crystal	space group	system	method	remark	result
Cu	Fm3̄m	self-supporting film (orientation (111), thickness 3.1 nm), 15 layers of atoms, upper face decorated with ordered fluorine adatoms (9 nm⁻²), J ∥ [101̄], T = 300 K	PBEsol on rescaled r2SCAN geometries	not checked against measurements	width-normalised Sharvin conductance GSh/W 36.2 G₀/nm; ballistic conductance normalised to cross-sectional area 0.908 ×10¹⁵ S/m²; per-area ballistic conductance ratio (G/A)/(G/A)_bulk 0.768; conductivity relative to bulk at the same constant relaxation time 0.619; ballistic conductance ratio G/G_clean (same crystallographic direction) 0.773
Mo	Im3̄m	self-supporting film (orientation (110), thickness 2.9 nm), 13-monolayer film, J ∥ [001], 300 K	r2SCAN	not checked against measurements	ballistic-limit G/W (chemical potential shift Δμ = -0.2 eV) 44.9 G₀/nm; ballistic-limit G/W (chemical potential shift Δμ = -0.1 eV) 47.4 G₀/nm; ballistic-limit G/W (chemical potential shift Δμ = +0.1 eV) 48.9 G₀/nm; ballistic-limit G/W (chemical potential shift Δμ = +0.2 eV) 51.3 G₀/nm
CoSi₂	Fm3̄m	self-supporting film (orientation (111), thickness 1.12 nm), [12̄1] transport at 300 K, 11-atomic-layer slab with two Si-terminated surfaces, each cleaved 1.53 Å above the underlying Si layer	PBEsol on rescaled r2SCAN geometries	not checked against measurements	ballistic-limit G/W (chemical potential shift Δμ = -0.2 eV) 11.9 G₀/nm; ballistic-limit G/W (chemical potential shift Δμ = -0.1 eV) 10.8 G₀/nm; ballistic-limit G/W (chemical potential shift Δμ = +0.1 eV) 10.7 G₀/nm; ballistic-limit G/W (chemical potential shift Δμ = +0.2 eV) 10.5 G₀/nm
MoSi₂	I4/mmm	self-supporting film (orientation (101), thickness 0.59 nm), atomic layers: 6, termination: Si on Mo (both surfaces), as-cut outer layer spacing: 0.99 Å, adsorbate: H (ordered, top surface), coverage: 7.4 atoms/nm², temperature: 300 K, current direction: [010]	PBEsol on rescaled r2SCAN geometries	not checked against measurements	width-normalised Sharvin conductance GSh/W 3.29 G₀/nm; ballistic conductance normalised to cross-sectional area 0.430 ×10¹⁵ S/m²; per-area ballistic conductance ratio (G/A)/(G/A)_bulk 3.66; conductivity relative to bulk at the same constant relaxation time 2.41; ballistic conductance ratio G/G_clean (same crystallographic direction) 0.640
RuAl	Pm-3m	free-standing 3.01 nm thick (111) film, 35 atomic layers, both faces Al-terminated, 300 K, current along [10-1]	PBEsol + non-self-consistent spin-orbit coupling on rescaled r2SCAN geometries	not checked against measurements	width-normalised Sharvin conductance GSh/W 33.4 G₀/nm; ballistic conductance normalised to cross-sectional area 0.862 ×10¹⁵ S/m²; per-area ballistic conductance ratio (G/A)/(G/A)_bulk 0.645; conductivity relative to bulk at the same constant relaxation time 0.406
IrAl	Pm-3m	free-standing 1.06 nm thick (110) film, 5 atomic layers, with 7.9 N atoms/nm² adsorbed in an ordered layer on the top face, 300 K, current along [1-10]	r2SCAN	not checked against measurements; the adsorbed layer is unstable against desorbing as molecules	ballistic-limit G/W (chemical potential shift Δμ = -0.2 eV) 7.27 G₀/nm; ballistic-limit G/W (chemical potential shift Δμ = -0.1 eV) 6.52 G₀/nm; ballistic-limit G/W (chemical potential shift Δμ = +0.1 eV) 5.01 G₀/nm; ballistic-limit G/W (chemical potential shift Δμ = +0.2 eV) 4.58 G₀/nm
Rh	Fm-3m	free-standing 0.66 nm thick (111) film, 3 atomic layers, with 8 Cl atoms/nm² adsorbed in an ordered layer on the top face, 300 K, current along [1-21]	r2SCAN	not checked against measurements; the adsorbed atoms are so close that they probably repel and overlap	ballistic-limit G/W (chemical potential shift Δμ = -0.2 eV) 14.6 G₀/nm; ballistic-limit G/W (chemical potential shift Δμ = -0.1 eV) 14.5 G₀/nm; ballistic-limit G/W (chemical potential shift Δμ = +0.1 eV) 12.7 G₀/nm; ballistic-limit G/W (chemical potential shift Δμ = +0.2 eV) 12.9 G₀/nm
Ru	P6₃/mmc	self-supporting film (orientation (0001), thickness 1.07 nm), 5 layers of atoms, upper face decorated with ordered chlorine adatoms (7.9 nm⁻²), J ∥ [112̄0], T = 300 K	PBEsol on rescaled r2SCAN geometries	not checked against measurements; the adsorbed atoms are so close that they probably repel and overlap	ballistic-limit G/W (chemical potential shift Δμ = -0.2 eV) 17.3 G₀/nm; ballistic-limit G/W (chemical potential shift Δμ = -0.1 eV) 18.2 G₀/nm; ballistic-limit G/W (chemical potential shift Δμ = +0.1 eV) 19.1 G₀/nm; ballistic-limit G/W (chemical potential shift Δμ = +0.2 eV) 19.6 G₀/nm
MoP	P6̄m2	self-supporting film (orientation (112̄0), thickness 1.13 nm), 7-monolayer film, J ∥ [11̄00], 300 K	PBEsol on rescaled r2SCAN geometries	not checked against measurements; functionals differ widely on its moments; very sensitive to the Fermi level	width-normalised Sharvin conductance GSh/W 3.29 G₀/nm; ballistic conductance normalised to cross-sectional area 0.227 ×10¹⁵ S/m²; per-area ballistic conductance ratio (G/A)/(G/A)_bulk 0.366; conductivity relative to bulk at the same constant relaxation time 0.122
Pt	Fm3̄m	self-supporting film (orientation (110), thickness 0.42 nm), 3-monolayer film, J ∥ [11̄0], 300 K	RPBE on rescaled PBEsol geometries	not checked against measurements	width-normalised Sharvin conductance GSh/W 9.37 G₀/nm; ballistic conductance normalised to cross-sectional area 1.72 ×10¹⁵ S/m²; per-area ballistic conductance ratio (G/A)/(G/A)_bulk 0.853; conductivity relative to bulk at the same constant relaxation time 0.929; ratio of majority-spin to total ballistic conductance 44 %
TaP	I4₁md	self-supporting film (orientation (001), thickness 1.14 nm), asymmetric slab of 8 atomic layers, Ta-terminated top surface, T = 300 K, transport along the lower-conductivity in-plane <100> direction	RPBE on rescaled r2SCAN geometries	not checked against measurements; functionals differ widely on its moments	width-normalised Sharvin conductance GSh/W 5.99 G₀/nm; ballistic conductance normalised to cross-sectional area 0.404 ×10¹⁵ S/m²; per-area ballistic conductance ratio (G/A)/(G/A)_bulk 8.02; conductivity relative to bulk at the same constant relaxation time 5.01; ratio of majority-spin to total ballistic conductance 58 %
NiAl	Pm3̄m	self-supporting film (orientation (110), thickness 1.21 nm), 6 layers of atoms, upper face decorated with ordered nitrogen adatoms (8.6 nm⁻²), J ∥ [001], T = 300 K	PBEsol on rescaled r2SCAN geometries	not checked against measurements	ballistic-limit G/W (chemical potential shift Δμ = -0.2 eV) 12.6 G₀/nm; ballistic-limit G/W (chemical potential shift Δμ = -0.1 eV) 12.8 G₀/nm; ballistic-limit G/W (chemical potential shift Δμ = +0.1 eV) 11.8 G₀/nm; ballistic-limit G/W (chemical potential shift Δμ = +0.2 eV) 11.4 G₀/nm